{"compound": "MoSSe", "space_group": "P63mc, no. 186", "system": "+1.6% strain along [1-100], no Poisson relaxation", "method": "GW (G₀W₀@PBE)", "remark": "doubtful", "theoretical minimum vertical band gap [eV]": 1.902}